rVV10 predicts that a sheet of HfSn2S4Se2 (space group C2/m) (3 layers) has a cleavage energy of 0.38 J/m².
MS-B86bl gives Ti$_{5}$In$_{4}$Ga (space group P4/mmm, tetragonal) (remark: doubtful: it includes the strain energy of another functional's geometry) a formation energy of -0.31 eV per atom.
BEEF-vdW gives Y incorporated on the Sr sublattice (Y$_\text{Sr}$) in infinite-layer SrCuO$_{2}$ (1-in-8 replacement) (remark: doubtful: it includes the strain energy of another functional's geometry) a substitution energy of -2.52 eV.
AM05 gives the neutral H interstitial (H$_\text{i}$) in Cd$_{2}$Zn$_{3}$STe$_{4}$ (space group Cm, monoclinic) (40-atom host supercell, chemical potentials taken from the elemental phases) (remark: doubtful: it includes the strain energy of another functional's geometry) a formation energy of 0.72 eV.
HSE06+D3 gives a free-standing 2D crystal of Sc$_{2}$CF$_{2}$ (space group R$\bar{3}$m, rhombohedral) (2-layer slab) a cleavage energy of 0.27 J/m².
BEEF-vdW gives the neutral H interstitial (H$_\text{i}$) in Hf$_{2}$N (space group Pnnm, orthorhombic) (supercell of 24 atoms, under nitrogen-rich conditions) (remark: doubtful: it includes the strain energy of another functional's geometry) a formation energy of -0.35 eV.
GGA-PBEsol predicts that a neutral Au vacancy in Ti2MoAu (space group P4/mmm) (32-atom cell, from the pure elements) has a formation energy of 2.37 eV.
r²SCAN gives Sr incorporated on the La sublattice (Sr$_\text{La}$) (next to 4 Al and 7 Ga) in La$_{3}$Ga$_{3}$Al (space group P$\bar{1}$, triclinic) (1-in-12 replacement) (remark: doubtful: the cells may differ in a second way, such as a distortion that only some of them made, so their differences needn't come from the stated change) a substitution energy of 0.45 eV.
SevenNet-l3i5+D3(BJ) (machine-learned potential) predicts that Al$_{2}$SnSi$_{3}$O$_{11}$ (space group P1, triclinic) has a formation energy of -2.58 eV per atom.
TASK gives Mo incorporated on the Cr sublattice (Mo$_\text{Cr}$) (site 3 of 3) in Ba$_{5}$Cr$_{5}$O$_{14}$ (space group P$\bar{3}$m1, trigonal) (1-in-5 replacement) (remark: not the ground state; doubtful: the run may have ended in a false, metastable or unconverged electronic or spin state) a net spin moment of the cell of 12 μB.
HSE gives a (010)-oriented NbVO$_{5}$ surface (space group P2$_{1}$/m, monoclinic) (d$_{slab}$ = 7.4 Å) a mean distance to the nearest neighbour of 1.719 Å, a distance between the film's outermost nuclei of 5.982 Å and a shortest distance between two atoms of 1.562 Å.
PET-OMat-S (machine-learned potential) predicts that the neutral H interstitial (H$_\text{i}$) in In$_{5}$Sn$_{2}$ (space group C2/m, monoclinic) (supercell of 28 atoms, under indium-rich conditions) has a formation energy of 0.73 eV.
r²SCAN predicts that In3AlGaBP6 (space group Cm, No. 8) has a theoretical band gap of 0.77 eV.
PET-MAD-S 1.6 (machine-learned potential) predicts that the neutral Ta vacancy (V$_\text{Ta}$) (site 2 of 2) in Zr$_{2}$Ta$_{3}$C$_{5}$ (space group I4/mmm, tetragonal) (50-atom host supercell, chemical potentials taken from the elemental phases) has a formation energy of 4.47 eV.
GGA-PBEsol predicts that Ti$_{17}$Sn (space group P6/mmm, hexagonal) (two dopants in close proximity) has a density of states within about 0.4 eV of the Fermi level of 1.097 states/eV per atom and an interaction energy of the pair (negative for attraction) of 0.630 eV.
r²SCAN predicts that a (110)-oriented KTaN$_{2}$ surface (space group I$\bar{4}$2d, tetragonal) (d$_{slab}$ = 4.1 Å) has an ionization potential of 3.75 eV.